Mo$_{3}$N$_{4}$Ti in P6$_{3}$/mmc, no. 194, $\mathrm{C_{N}}$ center (next to 6 Mo), dopant: C, 4.17%; r2SCAN; density of states within about 0.4 eV of the Fermi energy: 0.445 states/eV per atom
Cr$_{5}$MnTa$_{6}$ in Immm, no. 71, (001)-oriented surface, d$_{slab}$ = 13.0 Å; rMS-RPBEl; workfunction: 4.53 eV
Mg$_{2}$Sn$_{4}$Sr in P$\bar{1}$, no. 2, $\mathrm{Ga_{Sn}}$ center (site 4 of 4), 1 of 16 replaced; AM05; density of states within about 0.4 eV of the Fermi energy: 0.398 states/eV per atom
Ag$_{4}$S$_{3}$Se$_{2}$Te in C2/m, no. 12; PBEsol; density of states within about 0.4 eV of the Fermi energy: 0.459 states/eV per atom
WVO4 in I41md; PBEsol+DMFT; calculated band gap: 0.00 eV
In2AlP3 in Cm, (010) surface, 12.2 Å film; PBEsol; calculated smallest valence-to-conduction band gap at the same k-point: 1.441 eV
Co$_{3}$Ti$_{7}$ in P6$_{3}$mc, no. 186, $\mathrm{Ti_{Co}}$ (q = 0) center, titanium-rich, 40 atoms/cell; HSE06 (remark: doubtful: it includes the strain energy of another functional's geometry); E$_{f}$: 1.02 eV
IrNb$_{3}$ in Pm$\bar{3}$n, no. 223, $\mathrm{Zn_{Ir}}$ center, 1 of 8 replaced; r2SCAN; density of states within about 0.4 eV of the Fermi energy: 0.723 states/eV per atom
CaB2H8 in P42/m, Al substituting for B, 1 in 8; HSE06; calculated largest E$_{g}$ near the Fermi energy: 5.957 eV; calculated HOMO-LUMO energy gap ΔE$_{HL}$: 5.957 eV
Ba2Sb2As3P in P1; HSE06; calculated band gap: 0.00 eV
Ba$_{2}$Bi$_{2}$O$_{7}$ in Imma, no. 74, $\mathrm{Cs_{Ba}}$ center (site 2 of 2), 1 of 8 replaced; r2SCAN; cell parameter a: 8.003 Å; b: 11.12 Å; cell length c: 8.215 Å; average bond length at the dopant site (8 nearest neighbors): 3.015 Å; relative change in volume per atom: 1.099 %
Pd$_{5}$Ti$_{3}$ in P4/mmm, no. 123, $\mathrm{Be_{Pd}}$ center (next to 2 Pd and 8 Ti), dopant: Be, 10%; r2SCAN; cell parameter a: 3.264 Å; cell length c: 11.35 Å; average bond length at the dopant site (10 nearest neighbors): 2.728 Å; relative change in volume per atom: -1.571 %
Ag2 Br4 Li1 Rb1 in I222, Zn(Ag), 1 in every 8 substituted; BLYP; total spin magnetic moment of the cell: 0.961 Bohr magnetons; highest spin magnetic moment among all atomic sites: 0.288 Bohr magnetons
Hg2Zn3S4Se in Cm; PBEsol; polycrystalline shear wave velocity: 2.021 km s⁻¹; elastic-constant Debye temperature T$_{D}$: 240.8 K
Al$_{4}$NiZn in I4$_{1}$/amd, no. 141, (110)-oriented surface, d$_{slab}$ = 4.1 Å; r2SCAN; mean nearest-neighbor separation: 2.395 Å; film thickness measured between the outermost atomic centers: 2.523 Å; separation of the closest pair of atoms: 2.324 Å
Ca$_{5}$Sr$_{3}$ in R$\bar{3}$m, no. 166, $\mathrm{V_{Sr}}$ (q = 0) center (next to 12 Sr), calcium-rich, 32 atoms/cell; SevenNet-0 (machine-learned potential); E$_{f}$: 0.41 eV